{"formula": "ZnSiCl6", "sg": "P-3", "xc": "r2SCAN meta-GGA", "ΔE relative to the R-3 configuration [meV/atom]": -26.55}
{"formula": "AlGaO3", "sg": "No. 161", "xc": "SevenNet-l3i5 (machine-learned potential)", "ΔE relative to the R-3 configuration [meV/atom]": 2.663}